First-principles data

[GW (G0W0@r2SCAN)] ordered Cd0.5Zn0.5Te in Pmm2, -2% biaxial strain in the (001) plane: theoretical band gap = 1.91 eV
[DFT-PBEsol] Zn3GeN in Pm-3m: theoretical band gap = 0.00 eV
[SOGGA11-X] cotunnite-type zirconium oxide: theoretical band gap = 6.61 eV [observed: ZrO2 (phase not stated): band gap = 5.8 eV (indirect)]
[optB88-vdW] Ga2NiZr6 in P-62m, at 6 GPa: theoretical band gap = 0.00 eV
[DFT-r2SCAN] ordered Zr0.5Ti0.5Si in Pmn2_1: theoretical band gap = 0.00 eV
[HSE12s+SOC] TaWGe2Si2 in Cm: theoretical band gap = 0.00 eV
[M06-SX] ScAlN2 in P4/nmm: theoretical band gap = 1.60 eV
[HISS] Pb2ZrTiO6 in Cm, -4.5% biaxial strain in the (010) plane, other dimensions held: theoretical band gap = 3.86 eV
[LAK] Ge2BiSbSe5 in Cm, +0.5% uniaxial strain along [100]: theoretical band gap = 0.25 eV
[PBEsol+DMFT] Pd3ZnY2 in R-3m: theoretical band gap = 0.00 eV
[HSE12s] ScInLi2Se3S in P1: theoretical band gap = 3.28 eV
[DFT-HSE06] Zn4Pt2GaSi in P-6m2: theoretical band gap = 0.00 eV
[DFT-HSE06] ZnSrBaTeO6 in Cm: theoretical band gap = 3.06 eV
[DFT-PBEsol] Cu4AuHf in F-43m, at 8 GPa: theoretical band gap = 0.00 eV
[DFT-r2SCAN] In2Cu2Sr in I4/mmm, on the lattice of SrIr2In2: theoretical band gap = 0.00 eV
[MS2] Mg2NaKP2 in P4mm: theoretical band gap = 1.99 eV